{"formula": "O/TiN(111) (1 ML in bulk-continuation N sites, 1/3 of the O present as OH)", "case": "surface Ti atom (bonded to 3 O, and to 2 O of the adsorbate; 0.8 Å above the adsorbate-free surface's top heavy atom) beside reacted O3 (split into O (on Ti) and O2 (on Ti)), 1.08 nm⁻² coverage", "xc": "r2SCAN+rVV10", "remark": "an idealized termination; other products may be lower", "length of the shortest titanium–oxygen bond [Å]": 1.87, "length of the longest titanium–oxygen bond [Å]": 2.14, "distance from Ti to the nearest O atom of the adsorbate [Å]": 1.81, "d_max(Ti–O_ads) [Å]": 1.84}